Simulation summary

crystal & symmetry & system & theory & result & expt. \\
\hline
MnSiN2 (manganese silicon nitride) & Pna21, orthorhombic & +3.6% (001) biaxial strain, out-of-plane dimension fixed & DFT (r2SCAN) & net spin moment 0.0 Bohr magnetons per atom & - \\
ordered CdSe0.5Te0.5 & R3m, rhombohedral & -3.6% (0001) biaxial strain, out-of-plane dimension fixed & DFT-PBEsol & mean nearest-neighbour (NN) spacing 2.620 Å; minimum distance from Cd to its nearest neighbors 2.577 Å; longest Cd–X distance (X = first-shell neighbor) 2.748 Å & - \\
hexagonal cadmium(II) selenide & - & - & HSE06@PBE & calculated min. direct gap 1.436 eV & band gap 1.74 eV (hexagonal) \\
ordered Mg0.5Cd0.5Te & R3m, rhombohedral & (0001) biaxial strain, ε = -0.75% & hybrid DFT (HSE06) & calculated band gap 2.2 eV & - \\